Calculated properties

Formula  Symmetry  System  Theory  Remark  Result
LaCoInGaBi  Pmmm  periodic 1/1 multilayer  HSE06  -  DOS within ~0.4 eV of EF 0.409 states/eV per atom; isotropic shear modulus μ (Hill approximation) 30.60 GPa; isotropic Young's modulus in the Voigt–Reuss–Hill (VRH) scheme 80.20 GPa; isotropic Poisson ratio (VRH) 0.310; polycrystalline longitudinal sound velocity 3.682 km/s; polycrystalline transverse sound velocity 1.931 km/s
FeRuAlP  Pmm2  periodic 1/1 multilayer  PBEsol  -  theoretical density 6.970 g cm⁻³; mean nearest-neighbor separation 2.319 Å; lattice parameter a 2.868 Å; cell parameter along the b axis 5.003 Å; c lattice constant 7.135 Å; mean separation ⟨d⟩ between phosphorus and its 8 closest neighbors 2.358 Å
AlAg  P-6m2  periodic 1/1 multilayer  PBEsol  -  DOS within ~0.4 eV of EF 0.255 states/eV per atom; isotropic shear modulus μ (Hill approximation) 36.42 GPa; isotropic Young's modulus in the Voigt–Reuss–Hill (VRH) scheme 98.08 GPa; isotropic Poisson ratio (VRH) 0.347; polycrystalline longitudinal sound velocity 4.738 km/s; polycrystalline transverse sound velocity 2.296 km/s
Fe2RuRhPt2  P4mm  periodic 1/1 multilayer  r2SCAN  not the ground state  magnetic moment per atom 1.2 μB/atom
SrNi3  R-3m  -  MS-PBEl  -  DOS within ~0.4 eV of EF 1.129 states/eV per atom
Ca2Cu2BiSb  P-4m2  2 + 2 superlattice  r2SCAN  -  mean atomic volume 24 Å^3/atom
NbAs2  C2/m  -  TM  -  enthalpy of formation -0.6 eV per atom
AgAuIn4  P-6m2  periodic 3/3 multilayer  r2SCAN  doubtful: the k-mesh, or the interpolation on it, may be too coarse  DOS within ~0.4 eV of EF 0.309 states/eV per atom
ordered Sr0.5Ca0.5O  R-3m  periodic 1/1 multilayer  HSE06  -  hole eff. mass (directional harmonic avg.) 0.844 mₑ
Pt2Rh2CuAl3  Pmm2  periodic 2/2 multilayer  MACE-MPA-0 (machine-learned potential)  -  isotropic shear modulus μ (Hill approximation) 64.14 GPa; isotropic Young's modulus in the Voigt–Reuss–Hill (VRH) scheme 173.2 GPa; isotropic Poisson ratio (VRH) 0.350; polycrystalline longitudinal sound velocity 5.019 km/s; polycrystalline transverse sound velocity 2.409 km/s; θD from the mean sound velocity 335.3 K
WC2  R-3m  -  r2SCAN  -  theoretical density 13.46 g cm⁻³; mean nearest-neighbor separation 1.881 Å; lattice parameter a 2.727 Å; c lattice constant 11.95 Å; mean separation ⟨d⟩ between carbon and its 3 closest neighbors 1.679 Å
YbPdPtPb  P4/mmm  periodic 1/1 multilayer  MACE-MPA-0 (machine-learned potential)  -  isotropic shear modulus μ (Hill approximation) 26.97 GPa; isotropic Young's modulus in the Voigt–Reuss–Hill (VRH) scheme 71.67 GPa; elastic modulus C11 102.7 GPa; elastic modulus C12 39.90 GPa; elastic modulus C13 61.23 GPa; elastic modulus C33 100.7 GPa